Simulation summary

Compound  Space group  Functional  Formation energy [eV per atom]
CoNiAs  P-62m  PET-OMat-S (machine-learned potential)  -0.16